| Compound | Space group | Functional | Atomic volume [Å³ per atom] |
|---|---|---|---|
| TaSTe | R3m | PBE+D3(BJ) | 22 |